{"compound": "alpha-La₂S₃", "method": "r²SCAN+rVV10", "magnetization M [μB per atom]": 0.0}
{"compound": "monoclinic NpTi₂O₆", "space_group": "C2/m", "system": "gap: HSE06, wavelength: 193, period: 100, width: 30, height: 150", "method": "an index that was given by hand", "remark": "with an index that was given by hand", "WGP ER (λ = 193 nm) [dB]": 41.4, "wire-grid polarizer transmittance at 193 nm [%]": 27, "optical constant n of the film at a wavelength of 193 nm": 2.26, "Im(ñ) of the film at 193 nm": 1.27}
{"compound": "D03 Ta₃W", "method": "r²SCAN", "mean interband contribution to Im ε between 800 and 2500 nm": 8.4, "⟨σ_abs⟩/V over the 700–1350 nm band for a small sphere in H₂O [μm² per μm³]": 6.1, "⟨σ_abs⟩/V over the 400–700 nm band for a small sphere in H₂O [μm² per μm³]": 14.7}
{"compound": "orthorhombic Sr₃Ir₂Sn₂", "space_group": "Pbcm", "method": "r²SCAN+rVV10", "magnetization M [μB per atom]": 0.0}
{"compound": "LaGaTe2", "space_group": "R-3m", "system": "temperature: 900, bands: hse06, carriers: electrons, doping: 19", "method": "r²SCAN's bands fitted to HSE06's (with spin-orbit coupling)", "bandgap of the input band structure (HSE06 with SOC) [eV]": 0.80}
{"compound": "orthorhombic In₄Te₃", "space_group": "Pnnm", "method": "r²SCAN", "κ_ph,a (300 K, r2SCAN BTE) [W/m·K]": 0.56, "b-axis κ_l at T = 300 K obtained by solving the BTE with the r²SCAN functional [W/m·K]": 0.37, "κ_L along c at 300 K (r2SCAN-BTE) [W/m·K]": 0.88, "Λ at κ_cum/κ_L = 0.5 (r2SCAN phonon BTE, 300 K) [nm]": 24.4, "κ_L (avg., isotopically pure, 300 K, r2SCAN-BTE) [W/m·K]": 0.61, "r2SCAN BTE 4ph share of heat-carrying phonon scattering at T = 300 K [%]": 18.2}
{"compound": "rhombohedral CaSb₃O₆", "space_group": "R-3", "method": "r²SCAN", "magnetization M [μB per atom]": 0.0}
{"compound": "orthorhombic Ga₂Sn₃Bi₂", "space_group": "Pnnm", "method": "r²SCAN+rVV10", "G-modulus [GPa]": 10, "elastic modulus [GPa]": 29}
{"compound": "rhombohedral Mg₃TeO₆", "space_group": "R-3", "method": "r²SCAN", "formation energy per atom [eV/atom]": -2.4}
{"compound": "LiSbS", "space_group": "P4/nmm", "system": "(101) surface", "method": "r²SCAN+rVV10", "E_surf [J/m^2]": 0.3}
{"compound": "tetragonal Sc₂ReSi₂", "space_group": "P4/mbm", "method": "r²SCAN", "G-modulus [GPa]": 106, "elastic modulus [GPa]": 257}
{"compound": "hexagonal CaPd₂Au₃", "space_group": "P6/mmm", "method": "r²SCAN", "density [g/cm^3]": 11.95, "energy above the convex hull of competing phases [meV per atom]": 7, "energy of cohesion [eV/atom]": 3.90, "DOS(E_F) [per eV per atom]": 0.26}